At the hybrid DFT (HSE06) level, Nb2PdSi2 in #127 shows a DOS near EF (about ±0.4 eV) of 0.431 states/eV per atom. According to MN12-SX, rock-salt InTe has a DOS near EF (about ±0.4 eV) of 0.433 states/eV per atom. At the r2SCAN+SOC level, As incorporated on the Si sublattice (site 3 of 5) in ordered W0.6Mo0.4Si2 in #139 (10% As) shows a DOS near EF (about ±0.4 eV) of 0.174 states/eV per atom. At the DFT (PBEsol) level, Cu substituting for Au (8-fold site) in Y2Au3Zn4Al in C222 (1 in 9) shows a DOS near EF (about ±0.4 eV) of 0.461 states/eV per atom. At the HISS level, CaPt2 in #194 shows a DOS near EF (about ±0.4 eV) of 0.342 states/eV per atom. At the DFT (PBEsol) level, neutral antisite Ge on the Ni sublattice (13-fold site) in Ni2Ge in #189 (27-atom cell) shows a DOS near EF (about ±0.4 eV) of 0.332 states/eV per atom. According to hybrid DFT (HSE06), Ti2Ag3 in I4/mmm has a DOS near EF (about ±0.4 eV) of 0.475 states/eV per atom, a spin polarization near EF of 4.54 % and a maximum local spin moment of 1.018 Bohr magnetons. At the BEEF-vdW level, Zr substituting for Ta (site 3 of 3) in Ta5W3 in P4/mmm (1 in 20) shows a DOS near EF (about ±0.4 eV) of 0.989 states/eV per atom. According to hybrid DFT (HSE06), TiRhPtAu in #119 has a DOS near EF (about ±0.4 eV) of 0.360 states/eV per atom. At the DFT (LDA) level, Cl incorporated on the O sublattice in Sr2CoO2Br2 in #139 (1 in 10) shows a DOS near EF (about ±0.4 eV) of 0.599 states/eV per atom, a spin polarization near EF of -85.10 %, a total spin moment per cell of 11.35 Bohr magnetons and a maximum local spin moment of 1.986 Bohr magnetons. According to r2SCAN+SOC, CsCuF3 in #140 has a DOS near EF (about ±0.4 eV) of 0.222 states/eV per atom. According to HSE12s, B incorporated on the P sublattice (next to 4 Sc, 4 Ti and 1 Zr) in ScZrTi2P2 in #107 (1 in 10) has a DOS near EF (about ±0.4 eV) of 0.630 states/eV per atom.